Simulation summary

Within DFT-PBEsol, wurtzite-type GaN with scandium substituted on 41.7% of the cation sites ((0001) film at +3% biaxial strain, one quasi-random Ga28Sc20N48 cell, single domain) (remark: the same calculation in r2SCAN+rVV10 missed its lab check) is found to have a d33,f (clamped film, out-of-plane) of 26.90 pm/V.
wurtzite-type AlN with gadolinium substituted on 16.7% of the cation sites ((0001) film at 0% biaxial strain, one quasi-random Al40Gd8N48 cell, single domain) was studied in DFT (LDA) (remark: the same calculation in r2SCAN+rVV10 missed its lab check), where its d33,f (clamped film, out-of-plane) equals 6.11 pm/V.
Within DFT-r2SCAN, wurtzite-type GaN with boron substituted on 8.33% of the cation sites ((0001) film at 0% biaxial strain, one quasi-random Ga44B4N48 cell, single domain) (remark: the same calculation in r2SCAN+rVV10 missed its lab check) is found to have a d33,f (clamped film, out-of-plane) of 1.25 pm/V.
Within DFT-PBEsol, polar orthorhombic (Pca21) ZrO2 with Gd on 6.25% of the cation sites and compensating vacancies on 1.56% of the O sites ((001) film at -2% biaxial strain, one quasi-random Zr30Gd2O63 cell, single domain, axis 1 the long one and 3 along the polarization as counted from fluorite) (remark: not checked against measurements; functionals disagree widely) is found to have a d33,f (clamped film, out-of-plane) of 0.06 pm/V.
Within DFT-r2SCAN, wurtzite-type Al$_{0.75}$Sc$_{0.25}$N with yttrium substituted on 8.33% of the cation sites ((0001) film at -3% biaxial strain, one quasi-random Al32Sc12Y4N48 cell, single domain) (remark: the same calculation in r2SCAN+rVV10 missed its lab check) is found to have a d33,f (clamped film, out-of-plane) of 5.45 pm/V.
Within DFT-HSE06, polar orthorhombic (space group No. 29) Hf$_{0.5}$Zr$_{0.5}$O$_2$ co-substituted with Al (6.25% of cation sites) and Si (3.12% of cation sites) plus compensating O-site vacancies (1.56% of O sites) (stress-free, one quasi-random Zr15Hf14Al2SiO63 cell, single domain, axis 1 the long one and 3 along the polarization as counted from fluorite) (remark: not checked against measurements; the polar phase is strongly distorted) is found to have an effective d33,f of a film clamped by its substrate, along c of -4.10 pm/V.
Mg and Zr co-doped wurtzite GaN (16.7% and 16.7% of cation sites, respectively) ((0001) film at 0% biaxial strain, one quasi-random Ga32Mg8Zr8N48 cell, single domain) was studied in r²SCAN+rVV10 (remark: this method missed its lab check), where its d33,f (clamped film, out-of-plane) equals 7.48 pm/V.
Within DFT (LDA), Sr-doped polar orthorhombic HfO$_2$ (Pca2₁) with Sr on 3.12% of cation sites and charge-compensating vacancies on 1.56% of O sites ((001) film at -2% biaxial strain, one quasi-random Hf31SrO63 cell, single domain, axis 1 the long one and 3 along the polarization as counted from fluorite) (remark: not checked against measurements) is found to have a d33,f (clamped film, out-of-plane) of -2.44 pm/V.
HfO$_2$ in space group Pca2₁ (No. 29) ((101) film at 0% biaxial strain, single domain, axis 1 the long one and 3 along the polarization as counted from fluorite) was studied in DFT-r2SCAN (remark: not checked against measurements), where its d33,f (clamped film, out-of-plane) equals -3.73 pm/V.
Within r²SCAN+rVV10, polar orthorhombic (Pca21) HfO2 with Al on 12.5% of the cation sites, Si on 6.25% of the cation sites and compensating vacancies on 3.12% of the O sites (stress-free, one quasi-random Hf26Al4Si2O62 cell, single domain, axis 1 the long one and 3 along the polarization as counted from fluorite) (remark: not checked against measurements) is found to have an effective d33,f of a film clamped by its substrate, along c of -5.37 pm/V.
Within r²SCAN+rVV10, Ga-doped polar orthorhombic ZrO$_2$ (Pca2₁) with Ga on 6.25% of cation sites and charge-compensating vacancies on 1.56% of O sites ((111) film at 0% biaxial strain, one quasi-random Zr30Ga2O63 cell, single domain, axis 1 the long one and 3 along the polarization as counted from fluorite) (remark: not checked against measurements) is found to have a d33,f (clamped film, out-of-plane) of -3.79 pm/V.
Within DFT (LDA), Hf-doped wurtzite AlN with Hf on 6.25% of cation sites and charge-compensating vacancies on 2.08% of cation sites ((0001) film at -2% biaxial strain, one quasi-random Al44Hf3N48 cell, single domain) (remark: the same calculation in r2SCAN+rVV10 missed its lab check) is found to have a d33,f (clamped film, out-of-plane) of 3.81 pm/V.
ZrO$_2$ (Pca2₁) doped with Ti at 6.25% of the cation sublattice ((111) film at -2% biaxial strain, one quasi-random Zr30Ti2O64 cell, single domain, axis 1 the long one and 3 along the polarization as counted from fluorite) was studied in DFT-PBEsol (remark: not checked against measurements), where its d33,f (clamped film, out-of-plane) equals -2.84 pm/V.
Within DFT-PBEsol, polar orthorhombic (Pca21) ZrO2 with Zn on 3.12% of the cation sites and compensating vacancies on 1.56% of the O sites ((111) film at -2% biaxial strain, one quasi-random Zr31ZnO63 cell, single domain, axis 1 the long one and 3 along the polarization as counted from fluorite) (remark: not checked against measurements) is found to have a d33,f (clamped film, out-of-plane) of -3.99 pm/V.
Within DFT-r2SCAN, wurtzite-type ZnO with magnesium substituted on 16.7% of the cation sites ((0001) film at -2% biaxial strain, one quasi-random Zn40Mg8O48 cell, single domain) (remark: the same calculation in r2SCAN+rVV10 missed its lab check) is found to have a d33,f (clamped film, out-of-plane) of 4.21 pm/V.
wurtzite AlN with In on 33.3% of the cation sites ((0001) film at -2% biaxial strain, one quasi-random Al32In16N48 cell, single domain) was studied in DFT (LDA) (remark: the same calculation in r2SCAN+rVV10 missed its lab check), where its d33,f (clamped film, out-of-plane) equals 2.77 pm/V.